| Formula | Space group | System | Functional | Ionization energy [eV] |
|---|---|---|---|---|
| BaTeS3 | Pnma | (011) slab | r2SCAN+rVV10 | 5.05 |
| CdZn2Te3 | Cc | (010) slab | r2SCAN+rVV10 | 5.42 |
| BeCdGe2P4 | I-42m | (102) slab | r2SCAN | 5.50 |
| Ca3MgO4 | Cmmm | (201) slab | r2SCAN | 4.31 |
| LuMoO4 | P-1 | (11-1) slab | r2SCAN | 5.42 |
| Cu2HgIn2S5 | C2221 | (010) surface | r2SCAN | 4.83 |
| Bi2MnTe4 | R-3m | (0001) slab | r2SCAN+rVV10 | 5.04 |
| CaCO3 | P-1 | (001) slab | r2SCAN | 6.28 |
| SrMgSi | Pnma | (101) slab | r2SCAN | 2.46 |
| MgBe2Te3 | Cmc2_1 | (100) slab | r2SCAN | 5.95 |
| Ga3SiCN3 | P3m1 | (11-20) slab | r2SCAN | 5.41 |
| RbYSe2 | R-3m | (0001) surface | r2SCAN+rVV10 | 1.78 |
| AgPtAsS2 | Cmc21 | (010) surface | r2SCAN+rVV10 | 4.40 |
| Li2AgF4 | C2/c | (001) slab | r2SCAN | 7.36 |
| AgMg2AlS4 | Pmn2_1 | (110) slab | r2SCAN+rVV10 | 6.20 |
| CuZn2GaS4 | Cm | (010) surface | r2SCAN | 5.29 |
| LiAgO | I4/mmm | (110) slab | r2SCAN | 4.49 |
| AgAl3As2Te2 | P-4m2 | (001) slab | r2SCAN+rVV10 | 4.66 |
| CN | R-3m | (0001) slab | r2SCAN | 6.46 |
| NaYIrO4 | Pnma | (110) slab | r2SCAN | 3.42 |
| Cu10Hg3Zn2Sn5S20 | C2 | (001) surface | r2SCAN | 5.09 |
| AcAlO3 | Pm-3m | (211) slab | r2SCAN | 6.16 |
| TlLaTe4 | P4/nbm | (001) slab | r2SCAN+rVV10 | 3.93 |
| Ge4SeS3 | P-1 | (001) slab | r2SCAN+rVV10 | 5.06 |
| BaLaCuTe3 | Pnma | (101) surface | r2SCAN | 4.84 |
| Sb2TeSe5 | Cmcm | (110) slab | r2SCAN+rVV10 | 5.25 |
| AgMg2GaSe4 | I-42m | (102) slab | r2SCAN+rVV10 | 5.87 |
| RbZn4As3 | P4/mmm | (001) slab | r2SCAN | 1.59 |
| pyrite-type MgO2 | - | (100) slab | r2SCAN | 5.93 |
| Gd3YO6 | Ia-3 | (111) slab | r2SCAN+rVV10 | 5.47 |
| BaAl2Te2Se2 | Cccm | (011) slab | r2SCAN | 5.94 |
| In2SnSe | I-42d | (110) slab | r2SCAN+rVV10 | 4.73 |